DFT results

crystal	space group	system	theory	remark	result
monoclinic HfO2	-	Ca_Hf–Cu_i complex, charge +2, spin 1/2, about C1 symmetry, nucleus: Cu with 4 O at 1.80 to 1.83 Å, 1 Ca at 2.56 Å and 1 Hf at 2.60 Å, part of the defect, 3.86 Å from the atom with the most spin	PBEsol on HSE06 geometries	not checked against measurements	⁶³Cu NQCC (eQV_zz/h) 46.4 MHz
C on O's site with added F near the interface of amorphous HfO2 on amorphous InGaZnO4	-	6.1 Å into the amorphous InGaZnO4 from interface 1	HSE	one site in one model	net spin magnetic moment in charge state +4 1 μB; maximum Hirshfeld spin moment on a single atom (C), charge state +4 0.50 μB
atomic H adsorbed on Rh(211) precovered with 2.2 (MeCp) per nm²	-	1.78 nm² cell	r2SCAN+rVV10//rev-vdW-DF2	the same calculation in rev-vdW-DF2 missed its lab check on clean surfaces; the slab's lower magnetic state isn't used; the clean surface's cell may differ in width	change in adsorption energy relative to the clean surface (positive = weaker binding) 0.07 eV
F-43m phase of ZnSe with I-for-Se substitution at 6.25% of the Se positions (doping level 1.4×10²¹ cm⁻³)	-	periodic dopants in charge state q = 0, undoped lattice parameters from r2SCAN, w/o SOC	TASK on r2SCAN geometries	the same calculation in HSE06 missed its lab check	theoretical energy gap change of the dopant-free host with an equal number of excess electrons in a homogeneous neutralizing background -0.075 eV
amorphous SiO2 of low density	-	reaction Si-O + HCl → Si-Cl + H-O of one molecule with one Si-O bond, at one 1.64 Å bond picked for a low product, with the attacked Si bonded to 4 O, and the leaving O to 2 Si at an angle of 134° to the bond	transition-state theory on r2SCAN+rVV10	not checked against measurements; the glass is a bond-switching model; rough, as the saddle's unstable mode wasn't resolved; no tunnelling or back reaction	log10 of the frequency factor in s⁻¹ at 25 °C, zero-point term included 10.2; log10(k/s⁻¹) at 400 °C, with the molecule already next to the bond 1.5; log₁₀ of the pseudo-first-order rate constant per bond in s⁻¹, in equilibrium with gas at 1 bar and 400 °C -2.3; log10 of the frequency factor in s⁻¹ at 400 °C, zero-point term included 10.5; log10(k/s⁻¹) at 900 °C, with the molecule already next to the bond 5.4; log₁₀ of the pseudo-first-order rate constant per bond in s⁻¹, in equilibrium with gas at 1 bar and 900 °C 1.0
beta-Si3N4	P63/m	Ge on Si's site next to P on Si's site, net spin 0 μB at charge +1 and 1 μB at charge 0	DD-r2SCAN	one charge is never the lowest (negative U); such barriers missed their lab check, and real ones can be far lower	non-radiative electron-capture barrier by Marcus theory, starting from charge state +1 0.02 eV; ΔEb for h⁺ capture (Marcus), initial charge state 0 2.46 eV
HfO4Zr	No. 7	La_Hf–N_O complex, polar orthorhombic phase, Hf and Zr in alternate (001) planes, charge +1, spin 1/2, on the O site with 2 Hf and 2 Zr at a mean 2.19 Å, about C1 symmetry, nucleus: O with 2 Zr at 2.15 to 2.36 Å and 2 Hf at 2.18 to 2.33 Å, 2.57 Å from the atom with the most spin	PBEsol on HSE06 geometries	this charge is never the stable one	isotropic hyperfine parameter a for ¹⁷O -11.2 MHz; ¹⁷O dipolar hyperfine coupling T (A∥ = a_iso + 2T) -7.67 MHz; CQ(¹⁷O) -0.68 MHz; integrated spin magnetization in the atom's Voronoi volume 0.048 electrons
amorphous In-Ga-Zn-O (In:Ga:Zn = 1:4:1)	-	O atom (bonded to 3 Ga; 3.87 Å from the defect) at interstitial H (charge -1; as a hydroxyl; nearest metals Ga at 2.4 Å, Ga at 2.7 Å, In at 2.8 Å, In at 3.0 Å and Ga at 3.1 Å)	LAK on r2SCAN geometries	such values missed their lab check; a learned potential made the glass; metals trap two of the electrons, and in HSE06 such forms are almost never as stable as charge +1	¹⁷O NMR quadrupolar coupling parameter C_Q 4.59 MHz